Simulation summary

| crystal | symmetry | functional | shear modulus (Hill average) [GPa] | Young's modulus (Hill average) [GPa] | elastic constant C11 [GPa] | elastic constant C12 [GPa] | elastic constant C13 [GPa] | elastic constant C33 [GPa] |
|---|---|---|---|---|---|---|---|---|
| Ag2TaTi | P4/mmm, #123 | PET-OMat-S (machine-learned potential) | 42.02 | 113.4 | 170.4 | 97.01 | 104.9 | 171.5 |